Calculated properties

Formula; Symmetry; Method; V/N [Å^3/atom]
KSi₂N₃; Cmc2₁; r2SCAN meta-GGA; 11.2